First-principles data

Crystal & Symmetry & Method & Result \\
\hline
Sr3Cu4Ag2 & C2/m & r2SCAN & average Bader volume per Sr atom 20.1 Å^3; average Bader volume per Cu atom 23.5 Å^3; average Bader volume per Ag atom 29.1 Å^3 \\
Ga2MnTi & P4/mmm & r2SCAN & average Bader volume per Ti atom 11.9 Å^3; average Bader volume per Mn atom 12.7 Å^3; average Bader volume per Ga atom 17.3 Å^3 \\